Q: What does PBEsol give for CoCuNiSn$_{2}$ in P3m1?
A: The second-order elastic constant C$_{33}$ is 261.5 GPa, the second-order elastic constant C$_{44}$ is 53.11 GPa, the ν$_{H}$ is 0.314, the v$_{L}$ (polycrystal) is 4.943 km s⁻¹, the polycrystalline transverse sound velocity is 2.572 km s⁻¹ and the θ$_{D}$ from elastic constants is 344.8 K.

Task: estimate the rVV10 result for NbS$_{2}$Se$_{2}$W in P$\bar{6}$m2.
Answer: lowest zone-center optical phonon frequency (negative if imaginary) 21.05 cm-1